DFT results

1. GaHf4N2Sc (P-6m2, No. 187): PET-MAD-S 1.6 (machine-learned potential) atomic volume 17 Å³/atom
2. KSnTa2O6 (Fm-3m): MACE-MPA-0 (machine-learned potential) (remark: without LO-TO splitting) ω_max(Γ) 742 cm⁻¹
3. C2Mo2Zr (Immm, No. 71): r2SCAN+SOC atomic volume 13 Å³/atom
4. Sr2HfS4 (Pbam): HSE06 theoretical electronic band gap 2.4 eV
5. Pb6S2SeTe3 (Pmmm, No. 47), under biaxial strain of +1.5% in the (001) plane: HSE06 theoretical electronic band gap 0.3 eV
6. CoPd3 (P63/mmc, No. 194): r2SCAN mass per unit volume 11.04 g/cc, average distance from each atom to its closest neighbor 2.681 Å, unit cell dimension a 5.426 Å, c-axis lattice parameter 4.461 Å, average distance from the Pd site to its 12 nearest neighbors 2.722 Å
7. PdAuIn2 (P-3m1): MACE-MPA-0 (machine-learned potential) (remark: without LO-TO splitting) ω_max(Γ) 159 cm⁻¹
8. Bi2GaHf3Zr3 (P-62m, No. 189), under biaxial strain of +1.5% in the (11-20) plane: MACE-MPA-0 (machine-learned potential) atomic volume 23 Å³/atom
9. Hf2S5SnTe (P3m1, No. 156): HSE12s (remark: doubtful: the average over energy may be far from the value at the Fermi level itself, and can even change the other way) N(E) within ~0.2 eV of EF 0.092 states/eV per atom
10. AsB2P (R3m, No. 160): WC conduction-band effective mass 0.30 m_0
11. MnCl2 (manganous chloride) (Cmc21, No. 36): LDA largest atomic spin magnetic moment 4.763 μB
12. BIn3N2P2 (P3m1, No. 156), under biaxial strain of -2.4% in the (0001) plane: r2SCAN unit cell dimension a 3.505 Å, c-axis lattice parameter 12.37 Å, mass per unit volume 5.615 g/cc, average distance from each atom to its closest neighbor 2.032 Å, minimum distance from In to its nearest neighbors 2.120 Å, d_max from In to its first coordination shell 2.176 Å
13. C5H5N3Te (P-1, No. 2): HSE06+D3 (remark: doubtful) conduction-band effective mass 1.39 m_0
14. A15 Ti3Ir (Pm-3n): SevenNet-0 (machine-learned potential) ΔEf -0.7 eV atom⁻¹
15. monoclinic nickel tungsten oxide, 90° spin spiral: HSEsol magnetic moment 0.0 Bohr magnetons per atom
16. IrNi4W (F-43m, No. 216): r2SCAN unit cell dimension a 6.539 Å, mass per unit volume 14.51 g/cc, average distance from each atom to its closest neighbor 2.445 Å, minimum distance from Ni to its nearest neighbors 2.312 Å, d_max from Ni to its first coordination shell 2.312 Å
17. Ca2CdO3 (Immm, No. 71), lattice fixed to that of Ca2MgO3: M08-SO theoretical electronic band gap 6.6 eV
18. HfV5Cr2 (I4/mmm): SevenNet-l3i5 (machine-learned potential) (remark: without LO-TO splitting) ω_max(Γ) 255 cm⁻¹
19. MnS2 (manganese disulphide) (P-3m1, No. 164), under biaxial strain of +3.6% in the (0001) plane: MVS magnetic moment 1.0 Bohr magnetons per atom
20. Ga4Se3Te (Cm, No. 8): PBEsol+D3 harmonic mean of the directional hole effective masses 0.318 m_0
21. CoFe3Pt4 (P4/mmm, No. 123): r2SCAN N(E) within ~0.2 eV of EF 0.597 states/eV per atom, spin polarisation near the Fermi level -51.78 %, largest atomic spin magnetic moment 3.178 μB
22. Pt2S3Se3Ta (Cm, No. 8), under biaxial strain of +3.6% in the (100) plane: r2SCAN+D3(BJ) N(E) within ~0.2 eV of EF 0.505 states/eV per atom, elastic strain energy 12.39 meV per atom, average in-plane normal stress (+ tensile, − compressive) 2.536 GPa
23. C4Si2VW (P3m1, No. 156), lattice fixed to that of NbWSi2C4: WC theoretical electronic band gap 0.0 eV
24. AgCuBi2O2Se2 (P-4m2): r2SCAN atomic volume 18 Å³/atom